Compound, Case, Method, Remark, Result
free-standing (111) slab of monoclinic (P21/c) Hf0.5Zr0.5O2 with 5 cation layers, "Hf/Zr alternating plane by plane, after adsorption of 4 H2O per side per 49 Å² cell", r²SCAN+rVV10, not checked against measurements; sensitive to the arrangement of H, "distance between cation planes 1 and 2, counting from the side with the higher vacuum potential 2.830 Å; distance between cation planes 2 and 3, counting from the side with the higher vacuum potential 2.830 Å; distance between cation planes 3 and 4, counting from the side with the higher vacuum potential 2.829 Å; distance between cation planes 4 and 5, counting from the side with the higher vacuum potential 2.832 Å"
free-standing (001) slab of monoclinic (P21/c) ZrO2 with 6 cation layers, "H2O adsorbed on both faces, 3 per 27 Å² on each", r²SCAN+rVV10, not checked against measurements; some molecules are loosely bound and turn easily; sensitive to the arrangement of H, "distance between cation planes 1 and 2, counting from the side with the higher vacuum potential 2.636 Å; distance between cation planes 2 and 3, counting from the side with the higher vacuum potential 2.612 Å; distance between cation planes 3 and 4, counting from the side with the higher vacuum potential 2.609 Å; distance between cation planes 4 and 5, counting from the side with the higher vacuum potential 2.589 Å; distance between cation planes 5 and 6, counting from the side with the higher vacuum potential 2.575 Å"
free-standing (110) slab of monoclinic (P21/c) HfO2 with 8 cation layers, "εxx = εyy = +3%, clean slab", r²SCAN+rVV10, not checked against measurements, "interlayer separation Δz between cation planes 1 and 2 (plane 1 at the surface, two-face average) 1.171 Å; interlayer separation Δz between cation planes 2 and 3 (plane 1 at the surface, two-face average) 2.266 Å; interlayer separation Δz between cation planes 3 and 4 (plane 1 at the surface, two-face average) 1.352 Å; interlayer separation Δz between cation planes 4 and 5 (plane 1 at the surface, two-face average) 2.165 Å"